Calculations on La4Pt4SbAs3 (Imm2) with DFT-r2SCAN yield an average distance between Sb and its 3 nearest neighbours of 2.629 Å.